Calculated properties

| Formula | Case | Method | Ge-F distance (forming bond) [Å] | Ge-F Mayer bond order (forming bond) |
|---|---|---|---|---|
| transition state for gas-phase ligand exchange between NbF₅ and GeH₄ to give NbHF₄ and GeH₃F | on the singlet potential energy surface | ωB97X-D3(BJ) | 2.01 | 0.39 |